Computed values

Calculations on a free-standing (101) film of 6 cation layers cut from anatase (I41/amd) TiO2 (2×1 cell, bare, doped with 1 Y for Ti and 1 interstitial H per 39 Å² cell, dopants in the outermost cation layer) with r2SCAN on r2SCAN+rVV10 geometries (remark: not checked against measurements) yield a solution energy (taking up bixbyite Y2O3 and H2O and giving off rutile TiO2) of -0.063 eV per Y and a Δ(E_vac,near − E_vac,far) on doping (faces near to and far from the dopants) of -1.49 eV.
Calculations on a free-standing (001) slab of monoclinic (P21/c) Hf0.5Zr0.5O2 with 6 cation layers (Hf and Zr in alternate planes, 2×1 cell, bare, doped with 1 Y for Hf and 1 interstitial H per 53 Å² cell, dopants in the second cation layer at the face with the lower vacuum level before doping) with PBEsol on r2SCAN+rVV10 geometries (remark: not checked against measurements; includes a move of the H to the surface) yield a doping energy with bixbyite Y2O3 and H2O as reservoirs and monoclinic HfO2 as product phase of -0.857 eV per Y and a doping-induced change in the work function difference between faces (initially higher vacuum-level face minus initially lower) of 1.32 eV.
Calculations on an unsupported 6-cation-layer (001) slab cleaved from ferroelectric o-ZrO2 (Pca21) (polar c axis, 1 × 2 in-plane cell, 2 OH⁻/H⁺ pairs (OH⁻ added to the positive face, H⁺ to the negative face), 1 substitutional Y_Zr and 1 interstitial H per 53 Å² cell, dopants at the negative face in its outermost cation layer) with r2SCAN on r2SCAN+rVV10 geometries (remark: not checked against measurements) yield a doping energy with bixbyite Y2O3 and H2O as reservoirs and monoclinic ZrO2 as product phase of -1.437 eV per Y.